DFT results

Crystal, System, Method, Remark, Initial-state O 1s binding energy relative to the average for oxygen in the defect-free film [eV], "Initial-state contribution to the O 1s binding energy shift, referenced to the same atom with no defect present [eV]"
amorphous InGaZnO4, "O atom (bonded to 1 In, 1 Ga and 2 Zn; 2.87 Å from the defect) at an O vacancy (charge 0; the missing O was bonded to 1 In, 1 Ga and 2 Zn; nearest metals Ga at 1.5 Å, Zn at 1.7 Å, In at 2.3 Å, Zn at 2.6 Å and Zn at 3.3 Å)", r2SCAN, not checked against measurements; a learned potential made the glass; with the core hole its sign may differ, -0.06, 0.07